First-principles data

| formula | space group | system | functional | CBM depth below vacuum [eV] |
|---|---|---|---|---|
| rhombohedral BaAg6F12(0001) surface | R-3m | BaAg6F12-terminated, with BaAg6F12 beneath, from the bulk band edges | r²SCAN | 5.81 |